DFT results

When Nb3N (space group P-6m2) is calculated with rVV10, the average DOS within approximately ±0.2 eV of the Fermi level is 0.745 states/eV per atom and the ⟨v_F⟩ is 3.839 10⁵ m/s.
When Ti4InO2S (space group P-6m2) (on the lattice of Ti4InN2S) is calculated with LDA, the average DOS within approximately ±0.2 eV of the Fermi level is 0.687 states/eV per atom.
When Rh2CuAl (space group Fm-3m) is calculated with GGA-PBEsol, the average DOS within approximately ±0.2 eV of the Fermi level is 0.985 states/eV per atom and the ⟨v_F⟩ is 3.482 10⁵ m/s.
We ran r²SCAN on TiZnAl (space group P-6m2) (using the TiZnGa cell parameters) and found that its average DOS within approximately ±0.2 eV of the Fermi level is 0.416 states/eV per atom, its ⟨v_F⟩ is 3.832 10⁵ m/s, its Drude plasma energy ħω_p averaged over directions is 3.432 eV, its Drude ħω_p (ab-plane component) is 2.179 eV, its ω_p ∥ c is 5.082 eV and its direction-averaged resistivity scaling figure of merit (ρ_0λ) is 17.95 10⁻¹⁶ Ω m².